Computed values

When VIrAl₂ intermetallic (space group Fm-3m) is calculated with DFT-PBEsol, the C12 is 148.4 GPa, the C44 is 140.6 GPa, the max. atomic spin moment m_s is 2.138 μ_B, the magnetocrystalline anisotropy per atom (positive favours an easy axis over an easy plane) is 0.000 meV per atom, the K_u is 0.000 MJ/m³ and the orbital magnetic moment of the most magnetic element is 0.039 μ_B.